## H atom adsorbed on Mo(321) at an I precoverage of 6.3 nm⁻², periodic surface cell of 1.11 square nanometres
rev-vdW-DF2 results
nearest-neighbour H_ads–Mo_surf distance: 1.85 Å